Formula	Symmetry	Method	Formation energy per atom [eV per atom]
VTaP4	Pmc2_1, orthorhombic	DFT-r2SCAN	-0.61
LiCs3F4	R-3c, rhombohedral	r²SCAN+rVV10	-2.96
Hf2NH	P-3m1	DFT-PBEsol	-1.21
LuSi3O	P-3m1, trigonal	r²SCAN+rVV10	-1.39
Cu3GeTe2	P6_3/mmc, hexagonal	DFT-r2SCAN	0.04
Al15Si3P11	Pmm2, orthorhombic	DFT-r2SCAN	-0.49
Ag2CdTiS4	Pmn21	r²SCAN+rVV10	-0.77
BeSiS3	Cmc21	HSE06+D3	-0.79
Al7Ir8Mg	Pm-3m, cubic	DFT-r2SCAN	-1.01
Be2Pt3Fe	P4/mmm, tetragonal	DFT-r2SCAN	-0.65
TcIrMg2O6	P2_1/c, monoclinic	DFT-r2SCAN	-1.89
ScYCa4N4	P-3m1, trigonal	DFT-r2SCAN	-1.31